Calculated properties

PBEsol on HSE06 geometries run on wurtzite ZnO, Zn-site Cu next to Zn-site Na (Cu_Zn–Na_Zn), charge 0, spin 1, about Cs symmetry, nucleus: Cu with 4 O at 1.84 to 1.93 Å, part of the defect and with the most spin (remark: transition-metal guests' couplings missed their lab check; the orbital term is left out, and may be large) finished: axial hyperfine parameter b of copper-63 (A∥ = a_iso + 2b) = -37.9 MHz
r2SCAN meta-GGA run on non-crystalline In–Ga–Zn oxide with [In]:[Ga]:[Zn] = 4:1:1, O atom (bonded to 2 In and 1 Zn; 1.85 Å from the defect) at an O vacancy holding two H (charge +2; as one H on metal and a hydroxyl; the missing O was bonded to 4 In; nearest metals In at 2.1 Å, In at 2.3 Å, In at 2.5 Å, In at 2.6 Å and Ga at 3.3 Å) (remark: not checked against measurements; a learned potential made the glass; without the cell's charged background, about 0.2 eV higher per unit of positive charge; with the core hole its sign may differ) finished: initial-state O 1s core-level shift (CLS) from the mean O binding energy in the defect-free film = 0.52 eV, initial-state O 1s core-level shift (CLS) from the same atom's binding energy in the pristine structure = 0.87 eV
HSE06 ΔSCF on r2SCAN+rVV10 geometries run on bare 4H-SiC(11-20), C atom (bonded to 3 H and C; one of 2 alike) of intact adsorbed acetylacetone (enol), coverage 0.93 per nm² (remark: at best metastable, as a reacted form is lower) finished: C 1s core ionization energy (relative to the vacuum level of the surface with no adsorbate, calibrated using one experimental peak) = 289.49 eV, ΔBE(C 1s) vs. the substrate peak = 1.59 eV
binary-encounter-Bethe (BEB) theory on G0W0 levels//ωB97X-D3(BJ) run on gaseous OsI3, name: osmium triiodide (remark: not checked against measurements) finished: total electron-impact ionization cross section Q_ion(70 eV) = 22.7 Å², total electron-impact ionization cross section Q_ion(100 eV) = 20.9 Å², total electron-impact ionization cross section Q_ion(200 eV) = 15.4 Å², total electron-impact ionization cross section Q_ion(500 eV) = 8.57 Å², total electron-impact ionization cross section Q_ion(1000 eV) = 5.08 Å²
r2SCAN+rVV10 run on Si,Ce-codoped polar orthorhombic HfO2 (Pca2₁) with 3.12% Si and 3.12% Ce on the cation sites, unstressed, one Hf30SiCeO64 SQS, uniform polarization inversion, SA-type oxygen displacement across the cation planes, Pbcm structure on the path finished: mean anion displacement relative to the cations = 0.747 Å, mean effective charge of an anion over its switching displacement = -2.05 e
harmonic transition-state theory on optB88-vdW//rev-vdW-DF2 run on CHC(O)CHC(O)O* + O* → CC(O)CHC(O)O* + OH* on Rh(100) (remark: the same calculation in rev-vdW-DF2 missed its lab check on barriers) finished: log₁₀(k_1/s⁻¹), forward step, per site with θ = 1 for each adsorbed reactant, T = 200 °C = 2.0, log₁₀(k_1/s⁻¹), forward step, per site with θ = 1 for each adsorbed reactant, T = 300 °C = 3.8, log₁₀(k_1/s⁻¹), forward step, per site with θ = 1 for each adsorbed reactant, T = 400 °C = 5.1, log₁₀(k_−1/s⁻¹), reverse step, per site with θ = 1 for each reacting adsorbate, T = 300 °C = 3.0
r2SCAN-D4//ωB97X-D3(BJ) run on RuCl2(CO)3 + Al(CH3)3 → Ru(CH3)Cl(CO)3 + Al(CH3)2Cl (gas-phase ligand exchange) (remark: not checked against measurements) finished: ΔH_rxn at 298 K = -80.2 kJ/mol
DD-PBE0 on HSE06 geometries run on wurtzite GaN (space group P63mc), Mn on Ga's site next to Si on Ga's site, charge 0, spin 5/2, about Cs symmetry, nucleus: Si with 4 N at 1.74 to 1.79 Å, part of the defect, 3.18 Å from the atom with the most spin (remark: the isotropic part lacks core polarization) finished: isotropic ²⁹Si hyperfine parameter A_iso = -2.89 MHz, silicon-29 dipolar hyperfine coupling constant (A∥ − A_iso)/2 = -0.49 MHz
r2SCAN + one-dimensional multiphonon theory with HSE06 coupling run on zinc-blende GaAs (space group F-43m), Be on Ga's site next to a vacancy of As, net spin 1 μB at charge +1 and 0 μB at charge 0, in a metastable form at charge +1 and 0 (remark: one charge is never the lowest (negative U); one vibration describes it poorly; one charge would lose its carrier to a band; other routes probably dominate; such values missed their lab check badly, and real capture can be far faster) finished: direct non-radiative multiphonon capture cross-section for electrons at 300 K, defect initially in charge state +1 = 1.1e-16 cm²
r2SCAN-D4/SMD//B3LYP-D4 run on aqueous Ga-O scission with F⁻ as the etching species (GaF2(H2O)-OGa(OH)2(H2O) cluster for Ga2O3), 3 additional explicit water molecules, 1 M etchant, pathway in which the metal first binds the incoming group (remark: this method missed its lab check; the metal has fewer neighbors than in many solids, so may react far more easily than its film; the metal may hold too few waters; ωB97M-V's barriers on metals are below measured ones; forms with a further bridge, which can be much lower, were left out) finished: ΔG‡(25 °C, largest rise from reactants or any earlier minimum) = 42.0 kJ/mol, log10 of the per-bond transition state theory rate in s⁻¹ at 25 °C in 1 M etchant = 5.4
RPBE at r2SCAN's lattice run on zincblende AlAs (space group F-43m), As-site O next to an interstitial H atom (O_As–H_i), Cs-symmetric defect, net charge +2 finished: defect bond length d_O-H from a single-k-point calculation in the 64-site supercell = 0.986 Å
r2SCAN meta-GGA run on zincblende GaP, Ga-site Mg next to an interstitial H atom (Mg_Ga–H_i), charge 0, atom: P with 1 H at 1.41 Å and 3 Ga at 2.37 to 2.38 Å, 1.4 Å from the defect finished: ground-state partial charge on phosphorus from Bader analysis = -0.06 e, Δq_Bader(P) relative to the pristine bulk = 0.74 e
DD-RSH-CAM run on rhombohedral TiZrPb2O6 (space group R3m), Ti-site Y (Y_Ti) (remark: this charge state isn't settled) finished: nearest-neighbour Y–O distance, charge state +1 = 2.11 Å, Δr(Y) from the lattice site, q = +1 = 0.14 Å
DFT (PBEsol) run on Ru solute at the Rh(111)∥bcc-Ta(110) CSL interface, A = 0.75 nm² per solute, coincidence lattice of 6:5 surface meshes, azimuthal rotation 19.5°, Ta strained by -0.4% and -2.4% (remark: the same calculation in r2SCAN missed its lab check; an idealized interface, with no sites tried inside the Ta; the conductor would break within itself first) finished: Δ(2γ_int) per solute atom in the Rice-Wang model, solute on the Ta fracture surface (negative = embrittling) = 0.09 eV
r2SCAN meta-GGA run on amorphous In-Ga-Zn oxide (In:Ga:Zn = 3:2:1), H atom (neighbours Ga at 1.69 Å (which has 4 O), In at 2.10 Å (5 O), In at 2.13 Å (4 O); nearest O at 2.34 and 2.45 Å) at interstitial H (charge -1; as H on metal; nearest metals Ga at 1.7 Å, In at 2.1 Å, In at 2.1 Å, In at 2.9 Å and Ga at 3.2 Å) (remark: such values missed their lab check, which had only other elements; a learned potential made the glass; usually not the lowest form at this charge) finished: C_Q(²H) = 0.037 MHz, electric field gradient asymmetry parameter = 0.67
r2SCAN meta-GGA run on Mo-site Bi in amorphous MoN, site-averaged (remark: not checked against measurements; a learned potential made the glass; only 2 sites gave a value; sites were chosen for an easy hop of the host's atom) finished: vacancy binding energy, E_b, with a neighbouring Mo vacancy (positive if attractive) = 1.88 eV, energy barrier for hopping into an adjacent Mo vacancy = 0.55 eV
DD-r2SCAN run on orthorhombic HfO2 (space group Pca2_1), Hf-site In (In_Hf), μ_tot(q = +1) = 2 μB, μ_tot(q = 0) = 1 μB (remark: the same atoms are lower as another defect; the host itself traps this carrier about as well) finished: (+/0) defect level above the top of the valence band = 0.92 eV, (+/0) defect level below the bottom of the conduction band = 5.95 eV
r2SCAN meta-GGA run on missing O atom near the interface of amorphous Al2O3 with amorphous SiO2, 0.5 Å into the a-Al2O3 from interface 2 (remark: one site in one model; shallow levels aren't counted; includes a wider rearrangement of the stack; a lower structure may be missing) finished: thermodynamically stable charge state with E_F at the valence band maximum of amorphous Al2O3 = 2 e
HSE06 hybrid DFT run on a vacancy of Mo beside O on Se's site in free-standing monolayer 2H-MoSe2 (remark: the spin is unsure; such sites, shapes and spins missed their lab check) finished: net spin polarization N_↑ − N_↓ in the 0 charge state = 0.0 μB
rev-vdW-DF2 on r2SCAN+rVV10 geometries run on a-SrTiO3, reaction Ti-O + NH3 → Ti-NH2 + H-O of one molecule with one Ti-O bond, one scissile bond (1.77 Å, chosen for a low TS), attacked Ti center bound to 5 O, leaving-group O to 1 Ti and 3 Sr at 91°, 100° and 147° to the scissile bond (remark: the same calculation in r2SCAN+rVV10 missed its lab check on reaction energies; a learned potential made the glass; other bonds change too; the search is unsure in glasses with a metal; the attacked bond doesn't fully break) finished: ΔE_rxn (vs. free molecule + empty glass, negative = favourable) = 0.26 eV
rev-vdW-DF2 run on reaction NiCp2(g) + SiH3CH3(g) → NiSi(s) + 5/3 CpH(g) + 2/3 CH2CHCCH(g) + 5/3 H2(g) (remark: this method missed its lab check, putting depositions too far uphill) finished: reaction energy from total electronic energies = 0.23 eV, ΔG_rxn (200 °C, each gas at 1 bar) = -1.18 eV, ΔG_rxn (300 °C, each gas at 1 bar) = -1.44 eV, ΔG_rxn (400 °C, each gas at 1 bar) = -1.70 eV
r2SCAN meta-GGA run on NbB2 (space group P6/mmm), added Na atom, having taken the site of one B, which it pushed off finished: local magnetic moment on Na = 0 μB, defect relaxation volume = 22.5 Å^3, d_min(Na-B) = 2.08 Å, d_min(Na-Nb) = 2.59 Å
r2SCAN meta-GGA run on cubic TaN (space group Fm-3m), free-standing (110) slab, 0.47 nm thick,, 3 atomic layers thick, [001] transport direction, T = 300 K (remark: not checked against measurements; magnetic here, unlike the bulk, perhaps spuriously; functionals differ widely on its moments; another spin state competes) finished: ballistic conductance per width G/W at -0.2 eV relative to the Fermi level = 5.74 G₀/nm, ballistic conductance per width G/W at -0.1 eV relative to the Fermi level = 5.62 G₀/nm, ballistic conductance per width G/W at +0.1 eV relative to the Fermi level = 5.70 G₀/nm, ballistic conductance per width G/W at +0.2 eV relative to the Fermi level = 5.88 G₀/nm
r2SCAN + defect scattering theory run on Rh2Si (space group Pnma), interstitial N next to a vacancy of Rh, vacancy on the 4c Rh site whose nearest neighbor is Si at 2.47 Å (remark: not checked against measurements) finished: direction-averaged residual resistivity per atomic percent in the dilute limit = 53.8 μΩ cm per at.%, residual resistivity increase per at.% of defects along [100], dilute limit = 56.2 μΩ cm per at.%, dρ_0,b/dc (c → 0) = 61.1 μΩ cm per at.%, dilute-limit defect resistivity per at.% for current along c = 44.0 μΩ cm per at.%